Simulation summary

We ran r²SCAN+D4 on GaAl<sub>3</sub>Sb<sub>2</sub>As<sub>2</sub> (Pmm2, No. 25) and found that its hole effective mass (harmonic mean over directions) is 0.200 m_e, its highest zone-center phonon frequency of the computed cell is 359.2 cm-1 and its mixing energy relative to GaAl<sub>3</sub>As<sub>4</sub> and GaAl<sub>3</sub>Sb<sub>4</sub> in the Pmm2 structure is 38.06 meV/atom.
We ran DFT-PBEsol on Cd<sub>2</sub>BeZnS<sub>2</sub>Se<sub>2</sub> (Pm, No. 6) and found that its hole effective mass (harmonic mean over directions) is 0.360 m_e, its modulus of rigidity (Hill average) is 25.23 GPa, its Young's modulus E in the Hill approximation is 66.98 GPa, its highest zone-center phonon frequency of the computed cell is 540.5 cm-1, its mixing energy relative to CdZnSSe and CdBeSSe in the Pmn21 structure is 5.957 meV/atom and its polycrystalline Poisson's ratio ν (Hill average) is 0.328.
When Ag2HgSiSTe3 (Cm) is calculated with rev-vdW-DF2 (remark: doubtful), the hole effective mass (harmonic mean over directions) is 0.190 m_e.
We ran r²SCAN-L on LiLuTe<sub>2</sub> (R-3m, No. 166) and found that its hole effective mass (harmonic mean over directions) is 0.407 m_e.
We ran rVV10 on BiSbS<sub>2</sub>Br<sub>2</sub> (P-1, No. 2) and found that its hole effective mass (harmonic mean over directions) is 0.906 m_e, its modulus of rigidity (Hill average) is 11.83 GPa, its Young's modulus E in the Hill approximation is 30.64 GPa, its highest zone-center phonon frequency of the computed cell is 292.8 cm-1, its mixing energy relative to SbSBr and BiSBr in the C2/m structure is -6.459 meV/atom and its polycrystalline Poisson's ratio ν (Hill average) is 0.295.
When Rb<sub>2</sub>SrSe<sub>2</sub>O<sub>8</sub> (R-3m, No. 166) is calculated with WC (remark: doubtful), the hole effective mass (harmonic mean over directions) is 3.294 m_e.
When Ga5AlN6 (Cmmm) is calculated with DFT-HSE06 (remark: doubtful), the hole effective mass (harmonic mean over directions) is 0.604 m_e.
When N2Se3O (Cc) is calculated with rev-vdW-DF2, the hole effective mass (harmonic mean over directions) is 2.766 m_e.
When Cs<sub>2</sub>SnH<sub>6</sub> (P-3m1, No. 164) is calculated with r²SCAN+SOC (remark: doubtful), the hole effective mass (harmonic mean over directions) is 1.159 m_e.
We ran r²SCAN+rVV10 on Pb<sub>4</sub>Ta<sub>2</sub>O<sub>9</sub> (P6<sub>3</sub>/m, No. 176) (remark: doubtful) and found that its hole effective mass (harmonic mean over directions) is 1.113 m_e.
When KCaSb (P4/nmm) is calculated with DFT-PBEsol, the hole effective mass (harmonic mean over directions) is 2.289 m_e, the modulus of rigidity (Hill average) is 9.83 GPa, the Young's modulus E in the Hill approximation is 25.28 GPa, the elastic modulus C<sub>11</sub> is 39.05 GPa and the elastic modulus C<sub>12</sub> is 4.23 GPa.
We ran r²SCAN+D4+SOC on MgSb<sub>2</sub>F<sub>8</sub> (C2/m, No. 12) and found that its hole effective mass (harmonic mean over directions) is 3.216 m_e.
When Te<sub>2</sub>As<sub>2</sub>Se (R-3m, No. 166) is calculated with SCAN, the hole effective mass (harmonic mean over directions) is 0.250 m_e.
We ran DFT-PBEsol on La<sub>2</sub>OTeS (Ima2, No. 46) and found that its hole effective mass (harmonic mean over directions) is 0.600 m_e, its modulus of rigidity (Hill average) is 20.49 GPa, its Young's modulus E in the Hill approximation is 56.06 GPa, its highest zone-center phonon frequency of the computed cell is 442.5 cm-1, its mixing energy relative to La<sub>2</sub>OS<sub>2</sub> and La<sub>2</sub>OTe<sub>2</sub> in the Ibam structure is 59.43 meV/atom and its polycrystalline Poisson's ratio ν (Hill average) is 0.368.
When Pb<sub>2</sub>Zn<sub>3</sub>CdO<sub>6</sub> (C2, No. 5) is calculated with DFT-r2SCAN, the hole effective mass (harmonic mean over directions) is 0.923 m_e.
We ran DFT (LDA) on Cs<sub>2</sub>NaInI<sub>4</sub> (P2/m, No. 10) (remark: doubtful) and found that its hole effective mass (harmonic mean over directions) is 0.938 m_e.
We ran DFT-PBEsol on scandium(III) selenide (P2<sub>1</sub>/m, No. 11) and found that its hole effective mass (harmonic mean over directions) is 0.350 m_e, its modulus of rigidity (Hill average) is 25.09 GPa, its Young's modulus E in the Hill approximation is 62.97 GPa, its polycrystalline Poisson's ratio ν (Hill average) is 0.255 and its isotropic aggregate V<sub>P</sub> is 4.079 km/s.
We ran DFT-r2SCAN on Y2Se2Te (P-3m1) and found that its hole effective mass (harmonic mean over directions) is 0.323 m_e.
We ran mBEEF on NaLi<sub>2</sub>As (Fm-3m, No. 225) and found that its hole effective mass (harmonic mean over directions) is 0.342 m_e.
We ran DFT-HSE06 on ZnCdHgO<sub>3</sub> (P1, No. 1) and found that its hole effective mass (harmonic mean over directions) is 0.361 m_e.
When Al<sub>2</sub>S<sub>2</sub>Se (Immm, No. 71) is calculated with DFT-PBEsol, the hole effective mass (harmonic mean over directions) is 0.438 m_e, the modulus of rigidity (Hill average) is 47.64 GPa, the Young's modulus E in the Hill approximation is 116.3 GPa, the polycrystalline Poisson's ratio ν (Hill average) is 0.220 and the isotropic aggregate V<sub>P</sub> is 6.217 km/s.
When In<sub>3</sub>Ga<sub>2</sub>AlP<sub>6</sub> (C222, No. 21) is calculated with r²SCAN+D3(BJ)-ATM, the hole effective mass (harmonic mean over directions) is 0.235 m_e.
We ran DFT-PBEsol on Cu<sub>3</sub>YAl<sub>2</sub>O<sub>6</sub> (C2/m, No. 12) (remark: doubtful) and found that its hole effective mass (harmonic mean over directions) is 2.681 m_e.
We ran EV93 on LaAlBr<sub>6</sub> (Fm-3m, No. 225) (remark: doubtful) and found that its hole effective mass (harmonic mean over directions) is 1.525 m_e.
We ran DFT-PBEsol on Cs₄OBrI (#107) (remark: doubtful) and found that its hole effective mass (harmonic mean over directions) is 1.010 m_e.
We ran DFT-PBEsol on Cs<sub>2</sub>KIrO<sub>6</sub> (Fm-3m, No. 225) (remark: doubtful) and found that its hole effective mass (harmonic mean over directions) is 4.996 m_e.
When Sr<sub>2</sub>YAgSe<sub>4</sub> (P2/m, No. 10) is calculated with TASK, the hole effective mass (harmonic mean over directions) is 0.599 m_e.
When Cu<sub>2</sub>TlBSe<sub>4</sub> (I-4, No. 82) is calculated with DFT-HSE06, the hole effective mass (harmonic mean over directions) is 0.206 m_e.
When MgTl<sub>2</sub>S<sub>4</sub> (R-3m, No. 166) is calculated with DFT-r2SCAN, the hole effective mass (harmonic mean over directions) is 2.164 m_e.
We ran MS-PBEl on Mg<sub>2</sub>Zn<sub>3</sub>O<sub>5</sub> (Imm2, No. 44) and found that its hole effective mass (harmonic mean over directions) is 1.249 m_e.
When AlNbO4 (P2/c) is calculated with DFT (LDA) (remark: doubtful), the hole effective mass (harmonic mean over directions) is 1.959 m_e.
When InAlGa₂AsSb₃ (#6) is calculated with DFT-HSE06 (remark: doubtful: the gap is so narrow that the bands may be inverted), the hole effective mass (harmonic mean over directions) is 0.085 m_e.